r²SCAN run on Sc₆MoO₁₂ (space group R-3, No. 148) finished: mass per unit volume = 4.31 g/cm³, signed distance to the hull of all other phases (positive above) = 9 meV/atom, atomisation energy per atom = 6.86 eV/atom
r²SCAN run on Sc₃Sb₂Te (space group Cmcm, No. 63) finished: mass per unit volume = 5.40 g/cm³, signed distance to the hull of all other phases (positive above) = -6 meV/atom, atomisation energy per atom = 4.47 eV/atom, density of states at the Fermi energy = 0.43 per eV per atom
r²SCAN run on Cs₄GaAlBi₄(111) surface (space group Pnma, No. 62) (remark: perhaps lowered by a distortion) finished: surface formation energy = 0.25 J m-2
r²SCAN run on Ag3AuSe2 (space group I4132), (211) surface finished: surface formation energy = 0.44 J m-2
r²SCAN run on Ga₄Al₃Ge₁₄P₇ (space group Pmm2, No. 25) finished: mass per unit volume = 4.38 g/cm³, signed distance to the hull of all other phases (positive above) = 23 meV/atom, atomisation energy per atom = 3.86 eV/atom
r²SCAN run on RbBa₃O₂(101) surface (space group P2₁/m, No. 11) finished: electron work function = 2.29 eV
HSE06, of the electrons alone, at long wavelengths run on Ra(N₃)F (space group P4/nmm, No. 129) finished: birefringence δ = 0.292, refractive index = 1.625
isotropic Eliashberg theory in PBEsol run on ScTi₄N₅ (space group I4/mmm, No. 139) finished: superconducting T_c within the isotropic approximation to Eliashberg theory = 8.4 K
r²SCAN run on Li₃Ni₇TiO₁₁ (space group Cm, No. 8) finished: E_form = -1.68 eV/atom
r²SCAN run on Cs2Cu5NiSe6 (space group P-4m2) finished: mass per unit volume = 5.85 g/cm³, signed distance to the hull of all other phases (positive above) = 15 meV/atom, atomisation energy per atom = 3.45 eV/atom, density of states at the Fermi energy = 0.41 per eV per atom
HSE run on AgBiS₂ (space group R-3m, No. 166) finished: calculated energy band gap = 1.11 eV; vs experiment: AgBiS2 (phase not stated): optical gap 0.9 eV (reflectivity)
GGA-PBEsol run on MgZr₄N₆ (space group C2/m, No. 12) finished: mass per unit volume = 5.65 g/cm³, signed distance to the hull of all other phases (positive above) = 43 meV/atom